First-principles data

We ran r2SCAN on a Zn atom (bonded to 4 O; 2.70 Å from the defect) at interstitial H (charge -1; as a hydroxyl; nearest metals Zn at 2.6 Å, Zn at 2.7 Å, Zn at 2.9 Å, Ga at 3.0 Å and In at 3.2 Å) in amorphous In-Ga-Zn oxide (In:Ga:Zn = 1:3:6) (remark: not checked against measurements; a learned potential made the glass; it may ionize in a larger cell; metals trap two of the electrons, and in HSE06 such forms are almost never as stable as charge +1; without the cell's charged background, about 0.2 eV higher per unit of positive charge; with the core hole its sign may differ) and found that its Zn 1s binding energy shift without final-state effects, relative to the Zn average in the defect-free film is 0.39 eV and its initial-state ΔBE(Zn 1s) vs. the same atom without the defect is 0.13 eV. When an O atom (bonded to 3 In and 1 Zn; 3.51 Å from the defect) at an O vacancy (charge 0; the missing O was bonded to 3 In; nearest metals In at 1.7 Å, In at 2.1 Å, In at 3.4 Å, In at 3.6 Å and In at 3.8 Å) in a-InZnO (In:Zn = 2:1) is calculated with r2SCAN (remark: such values missed their lab check; a learned potential made the glass; it may ionize in a larger cell), the ¹⁷O NMR quadrupolar coupling parameter C_Q is 1.68 MHz and the η_Q is 0.47. When the gas-phase dissociation SiMe2(NiPr2)⁺ → SiMe2 + NiPr2⁺ (rearranged) is calculated with ωB97M-V//ωB97X-D3(BJ) (remark: not checked against measurements), the 0 K dissociation energy is 2.17 eV. We ran r2SCAN on an O vacancy holding two H (charge 0) in amorphous In-Ga oxide (In:Ga = 3:1) (remark: not checked against measurements; a learned potential made the glass; with the core hole its sign may differ) and found that its site-averaged initial-state chemical shift of the O 1s binding energy (mean for neighbouring O atoms up to 4 Å from the defect, relative to their own defect-free values, 8 defect sites) is 0.02 eV, its minimum over 8 defect sites of the mean initial-state O 1s core-level binding-energy shift of O atoms within 4 Å of the defect, relative to the same atoms without the defect is -0.02 eV, its maximum over 8 defect sites of the mean initial-state O 1s core-level binding-energy shift of O atoms within 4 Å of the defect, relative to the same atoms without the defect is 0.07 eV and its 1σ spread over 8 sites of the initial-state O 1s core-level shift, site-averaged over O atoms within 4 Å of the defect, relative to those atoms without the defect is 0.03 eV. When the band of the symmetric N-C stretch of CH3 bonded to N (2 modes per cell) at the reacting site after the step O-H* + HfCp(NMe2)3 → O-Hf(C5H5)(NMe2)2* + HNMe2 on α-cristobalite SiO2(101) with 4.9 single silanols per nm² (1.6 nm² cell) is calculated with rev-vdW-DF2 (remark: not checked against measurements; the product may have lower forms), the IR band intensity per simulation cell (electric field along the surface normal) is 27 km/mol. We ran r2SCAN+rVV10 on hydroxylated MgO(111), with 13.1 bridging OH per nm², after replacing 6.6 OH per nm² by Br (0.92 nm² cell) (remark: a rebuilt layer, which a real surface needn't reach) and found that its initial mean Bader charge of surface Mg later bonded to 1 added Br is 1.75 e, its post-modification mean Bader charge of surface Mg bound to 1 added Br is 1.74 e, its pre-modification average Mg–O back-bond distance (bonds that remain unbroken) at surface Mg sites that bind 1 added Br is 2.072 Å and its d_bb(Mg–O), mean over intact back bonds, after modification, surface Mg bonded to 1 added Br is 2.044 Å. When Cr on Sn's site in rutile SnO2 (P42/mnm) (charge +2, spin 1, about C2v symmetry, nucleus: O with 1 Cr at 1.67 Å and 2 Sn at 2.24 Å, 1.67 Å from the atom with the most spin) is calculated with HSE06, the isotropic ¹⁷O HFCC is 5.84 MHz, the ¹⁷O anisotropic HFCC A_aniso (A∥ = A_iso + 2A_aniso) is 2.55 MHz, the e²qQ/h for ¹⁷O is -2.57 MHz, the quadrupolar asymmetry parameter η_Q is 0.86, the local spin population from Voronoi analysis is -0.101 electrons and the atomic s spin population ρ_s (PAW sphere) is -0.002 electrons. We ran r2SCAN on vacancy-assisted Os migration in NbN (P-6m2) (on N's site, paired with a vacancy of N) (remark: this method missed its lab check; may not be converged with the cell's size) and found that its diffusion activation energy at constant vacancy concentration is 1.45 eV.